First-principles data

## an O vacancy with added N near the interface of amorphous Al2O3 on amorphous InGa3Zn2O8, 0.8 Å into the amorphous InGa3Zn2O8 from interface 2
DFT-HSE06 results
remark: one site in one model; a metastable level; a lower electronic state wasn't relaxed; includes a wider rearrangement of the stack; this method missed its lab check
(+3/+2) charge transition level above the a-InGa3Zn2O8 VBM: 1.78 eV